Simulation summary

InGaZnO4 (amorphous), O atom (bonded to 2 In and 2 Zn; 3.43 Å from the defect) at interstitial H (charge +1; as a hydroxyl; nearest metals Ga at 2.4 Å, In at 2.6 Å, Ga at 2.8 Å, Ga at 2.9 Å and Zn at 3.0 Å)
functional: r2SCAN
remark: not checked against measurements; a learned potential made the glass; includes a lasting rearrangement of the glass; without the cell's charged background, about 0.2 eV higher per unit of positive charge; with the core hole its sign may differ
initial-state O 1s binding-energy shift (relative to its element's mean in the defect-free film): 0.42 eV
initial-state O 1s binding-energy shift (relative to the same atom without the defect): 0.21 eV